According to PBE0-D3(BJ)//ωB97X-D3(BJ), the gas-phase ion-pair formation e⁻ + SiBr(NMe2)2 → SiBr(NMe2)⁻ + NMe2⁺ (rearranged) + e⁻ (remark: not checked against measurements) has a 0 K thermochemical limit for the reaction of 7.37 eV.
According to B2GP-PLYP-D3(BJ)//ωB97X-D3(BJ), the gas-phase dissociative ionization e⁻ + P(NEtMe)2(OH) → P(NEtMe)(OH)⁺ + NEtMe + 2 e⁻ (remark: not checked against measurements) has a 0 K thermochemical limit for the reaction of 8.80 eV.